Calculated properties

AgMnOTe [P4/nmm, No. 129] | r2SCAN meta-GGA | unscreened Drude plasma energy 3.62 eV | lowest principal unscreened plasma frequency 0.10 eV | energy of the lowest-lying plasmon 1.91 eV | transparency bandwidth above the plasmon resonance 0.07 eV | opaque-surface solar absorptance α_sol 52 % | visible transmittance T_vis at a film thickness of 10 nm 75 %
Ga4Ge4La3 [P2/m, No. 10] | r2SCAN meta-GGA | absorption cross section per particle volume (C_abs/V) for a small sphere immersed in water, 400 to 700 nm 11 μm²/μm³ | absorption cross section per particle volume (C_abs/V) for a small sphere immersed in water, 700 to 1350 nm 4.5 μm²/μm³
Cl2CoF2K2 [C2/m, No. 12] | r2SCAN+U | atomic volume 20.6 Å³ per atom
O2Zr [Pnma, No. 62] | r2SCAN meta-GGA | me* 1.30 m0
Br6KLaMg [P-31c, No. 163] | r2SCAN+rVV10 | formation enthalpy -1.98 eV/atom
Na2TiV2O6 [C2/m] | r2SCAN+U shifted to the HSE06 gap | calculated E_onset − Eg 0.28 eV | absorption threshold for vertical transitions at α = 10 μm⁻¹ 2.90 eV | coefficient of direct absorption for 589 nm light 0.00 per μm | theoretical maximum power conversion efficiency of a 0.5 μm thick solar cell from direct absorption 8.9 %
Ce2PS [I41/amd, No. 141] | r2SCAN meta-GGA | occupied S 3p band centre relative to EF -4.47 eV
CaCuS2ScSe [Cmcm, No. 63] | r2SCAN meta-GGA | 3d-projected electron count per Cu site in the occupied bands 9.7 | copper 3d band centre (filled states only, valence band top at zero) -2.38 eV | 3d-projected electron count per Sc site in the occupied bands 1.7 | 4p-projected electron count per Se site in the occupied bands 5.0 | selenium 4p band centre (filled states only, valence band top at zero) -3.29 eV | 3p-projected electron count per S site in the occupied bands 5.0
La2Pd3Zn4Sn [P-4m2] | r2SCAN meta-GGA | La 5d projected DOS at the Fermi level (states/eV per La atom) 1.06 | La 4f projected DOS at the Fermi level (states/eV per La atom) 0.11 | Pd 4d projected DOS at the Fermi level (states/eV per Pd atom) 0.17 | Zn 3d projected DOS at the Fermi level (states/eV per Zn atom) 0.009 | Sn 5s projected DOS at the Fermi level (states/eV per Sn atom) 0.046 | Sn 5p projected DOS at the Fermi level (states/eV per Sn atom) 0.47
Mn3PtO8 [R-3m] | r2SCAN+U+rVV10 | net magnetization 0.75 μB per atom
NbNiSb [Pnma, No. 62] | r2SCAN meta-GGA | Im ε_inter at ħω = 3 eV 17 | Im ε_inter at ħω = 5 eV 10
La3Co2Al3 [C2/m] | r2SCAN meta-GGA | formation enthalpy -0.34 eV/atom
Cd3O6Pu [R-3, No. 148] | r2SCAN meta-GGA | spontaneous magnetization 0.16 T
AgF6NiZn [C2/c, No. 15] | r2SCAN+U | bulk modulus 78 GPa
AsCrSe3 [Pnma, No. 62] | r2SCAN+rVV10 | 3d-projected electron count per Cr site in the occupied bands 4.7 | chromium 3d band centre (filled states only, valence band top at zero) -2.05 eV | 4s-projected electron count per As site in the occupied bands 1.9 | arsenic 4s band centre (filled states only, valence band top at zero) -10.79 eV | 4p-projected electron count per As site in the occupied bands 2.8 | 4p-projected electron count per Se site in the occupied bands 4.4
HfP2S6 [Fdd2, No. 43] | r2SCAN+rVV10 shifted to the HSE06 gap | absorption threshold for vertical transitions at α = 1 μm⁻¹ 3.36 eV | calculated E_onset − Eg 0.12 eV | absorption threshold for vertical transitions at α = 10 μm⁻¹ 3.40 eV | coefficient of direct absorption for 589 nm light 0.00 per μm | theoretical maximum power conversion efficiency of a 0.5 μm thick solar cell from direct absorption 1.8 %
Hf2Pt2GaSb [I-42d] | r2SCAN meta-GGA | conduction-band density-of-states effective mass 0.98 m0 | NC (300 K) 2.4e+19 per cm³ | energy separation to the next conduction band 0.00 eV | effective mass of a hole (m*h) 0.74 m0 | density of states effective mass of holes 3.0 m0 | valence band effective density of states Nv at 300 K 1.3e+20 per cm³
Al5CaY4 [P4/mmm, No. 123] | r2SCAN meta-GGA | Im ε_inter at ħω = 3 eV 16 | Im ε_inter at ħω = 5 eV 3.9
AgAuSe2 [C2/m, No. 12] | r2SCAN meta-GGA | DOS at the Fermi level 0.14 per eV per atom
PS12Zr7 [R-3, No. 148] | r2SCAN meta-GGA | 4d-projected electron count per Zr site in the occupied bands 2.7 | 3p-projected electron count per P site in the occupied bands 4.0 | occupied P 3p band centre relative to EF -3.86 eV | 3p-projected electron count per S site in the occupied bands 4.6 | occupied S 3p band centre relative to EF -3.42 eV
Br4CdGaI [C2/m, No. 12] | r2SCAN+rVV10 | calculated smallest valence-to-conduction band separation at the same k-point 2.66 eV | calculated band-gap energy (incl. SOC) 2.57 eV
CoIr2Ti [P4/mmm, No. 123] | r2SCAN meta-GGA (remark: metallic, and in good metals electrons carry most of the heat) | ratio of bulk to shear moduli (K/G) 2.06 | longitudinal sound velocity vL 5.28 km/s | transverse sound velocity 2.87 km/s | average speed of sound 3.20 km/s | θ_Debye 400 K | minimum lattice thermal conductivity 1.1 W/(m·K)
Ag3Ba3In [Cmcm, No. 63] | r2SCAN meta-GGA | C11 45.0 GPa | C12 23.7 GPa | C13 29.6 GPa | C22 46.7 GPa | C23 19.3 GPa | C33 38.6 GPa
CLa14O7Sb8 [P4bm, No. 100] | r2SCAN+rVV10 | 5s-projected electron count per Sb site in the occupied bands 1.5 | occupied Sb 5s band centre relative to EF -8.73 eV | 5p-projected electron count per Sb site in the occupied bands 3.9 | occupied Sb 5p band centre relative to EF -1.84 eV | 2p-projected electron count per O site in the occupied bands 4.7 | occupied O 2p band centre relative to EF -4.54 eV